DFT results

* Ge, Hg_Ge center, at the measured lattice, charge -1, spin 1/2, about Cs symmetry, nucleus: Hg with 4 Ge at 2.50 to 2.59 Å, part of the defect, 2.59 Å from the atom with the most spin: HSE06 (remark: probably depends on the cell's size; sensitive to the k-mesh; the isotropic part lacks core polarization) smallest principal ¹⁹⁹Hg hyperfine interaction constant by absolute value -96.4 MHz, intermediate-magnitude principal value of the ¹⁹⁹Hg hyperfine tensor -450 MHz, ¹⁹⁹Hg hyperfine tensor eigenvalue of largest absolute value -462 MHz